Simulation summary

When LiScO2 (I41/amd, No. 141) is calculated with G₀W₀@r²SCAN, the hole complexity factor (G0W0) is 5.5, the mh* (G0W0, lightest direction) is 1.41 m0, the mh* (G0W0, heaviest direction) is 2.68 m0, the assured Nv*K* for holes from single-shot GW is 1.6 and the assured hole DOS mass mdh from single-shot GW is 2.85 m0.
We ran G₀W₀@r²SCAN on wurtz-stannite AgCd2GaS4 and found that its hole complexity factor (G0W0) is 1.4, its mh* (G0W0, lightest direction) is 0.56 m0, its mh* (G0W0, heaviest direction) is 1.87 m0, its assured Nv*K* for holes from single-shot GW is 1.4 and its assured hole DOS mass mdh from single-shot GW is 1.33 m0.